Computed values

We ran DFT-r2SCAN on rhombohedral Ti₂CH [#166] (remark: doubtful: it includes the strain energy of another functional's geometry) and found that its heat of formation is -0.78 eV per atom. We ran DFT-PBE on orthorhombic AlIn₂Y₂N₅ [#44] (at 9 gigapascals) and found that its average electron effective mass is 0.23 mₑ. We ran DFT-PBEsol on NaVS3 [R3c] (remark: doubtful: the gap is so narrow that the bands may be inverted) and found that its average electron effective mass is 0.82 mₑ. When Mo3ReS8 [Pmm2] is calculated with PBE+D3(BJ), the volume per atom is 17.2 Å³/atom. We ran AM05 on Sc2InGaO6 [R3] (remark: doubtful) and found that its hole conductivity effective mass (directional harmonic mean) is 2.151 mₑ. We ran PET-MAD-S 1.6 (machine-learned potential) on orthorhombic TiSiO₄ [#65] and found that its lowest optical-branch frequency at the BZ center (negative for an imaginary mode) is 113.8 cm^-1. We ran DFT-r2SCAN on tetragonal chalcocite (Cu₂S) (uniaxial strain ∥ [110]: -1%) and found that its average lateral strain is 0.413 %. We ran DFT-HSE06 on CdSc2SnO6 [P-3m1] and found that its computed VBM–CBM gap is 1.47 eV. We ran DFT-PBE on tetragonal VTiO₄ [#119] (remark: doubtful: the average over energy may be far from the value at the Fermi level itself, and can even change the other way) and found that its mean density of states in a window of roughly ±0.2 eV centred on EF is 0.549 states/eV per atom and its spin polarization around the Fermi energy is 95.45 %. We ran GW (G0W0@PBE) on GeSiO4 [Cmmm] (-1.2% uniaxial strain along [001]) and found that its computed lowest direct bandgap is 5.707 eV. We ran DFT-r2SCAN on tetragonal Al₅CuNbTi [#123] (-1% biaxial strain parallel to (001)) and found that its a-axis length is 3.760 Å, its unit cell dimension c is 8.612 Å, its calculated density is 4.627 g/cm^3, its nearest-neighbor distance averaged over all atoms is 2.659 Å, its minimum first-shell coordination distance d_min of Nb is 2.659 Å and its longest Nb–neighbour distance in the first coordination sphere is 2.900 Å. We ran RPBE on trigonal Al₂InSb₃ [#156] and found that its volume per atom is 32.9 Å³/atom. When SnPbSeTe [R3m] (-3.6% uniaxial strain along [0001]) is calculated with DFT-HSE06, the computed lowest direct bandgap is 0.408 eV. We ran PBE+D3 on Al6Ga2P7N [Cm] (+3% shear strain between [001] and [010]) and found that its computed VBM–CBM gap is 0.59 eV. We ran MACE-MPA-0 (machine-learned potential) on Sn2GeSiO8 [Pm] (+1% biaxial strain in the (001) plane) and found that its volume per atom is 10.8 Å³/atom. We ran DFT-r2SCAN on monoclinic VAg₃O₄ (remark: doubtful: two programs disagree under PBEsol) and found that its longest Ag–neighbour distance in the first coordination sphere is 2.388 Å. We ran PET-OMat-S (machine-learned potential) on RuCoNiSi6 [I4mm] (at 3 GPa) and found that its volume per atom is 13.5 Å³/atom. When PdNiGe2 [Pmn21] (+1% uniaxial strain along [001]) is calculated with DFT-PBEsol, the volume per atom is 14.6 Å³/atom. We ran PBE+D3(BJ) on monoclinic In₃BiSe₂Te₄ [#8] and found that its heat of formation is -0.31 eV per atom. When Pd2Co3 [R-3m] is calculated with MACE-MPA-0 (machine-learned potential), the C44 is 81.64 GPa. When rhombohedral ordered In₁.₅Ga₀.₅O₃ [#146] (-1.6% biaxial strain parallel to (101̄0)) is calculated with DFT-PBEsol, the average electron effective mass is 0.17 mₑ. We ran DFT-PBEsol on orthorhombic ordered AgIn₀.₅Al₀.₅Se₂ [#42] (remark: doubtful: the gap is so narrow that the bands may be crossed or inverted) and found that its computed VBM–CBM gap is 0.10 eV. We ran optB88-vdW on rhombohedral BaTiO3 [R3m] (-3.6% uniaxial strain along [1-100], other dimensions held) and found that its computed VBM–CBM gap is 2.37 eV. In experiments on BaTiO3 (perovskite), the band gap is 3.2 eV (approximate, undoped). We ran SevenNet-l3i5 (machine-learned potential) on cubic FePb₂TeO₆ [#225] (remark: without LO-TO splitting) and found that its ω_max(Γ) is 709 cm^-1.